DFT results

Compound, System, Theory, Remark, "E(+2/+1) − E_V, with E_V of amorphous In₂O₃ [eV]"
In-site Ga near the a-HfO₂/a-In₂O₃ interface, 3.1 Å from interface 1 on the amorphous In₂O₃ side, TASK, one site in one model; a metastable level in HSE06; the glass itself may hold the carrier; involves a charge at which the stack's own anions bond to each other; the same calculation in HSE06 missed its lab check, 1.08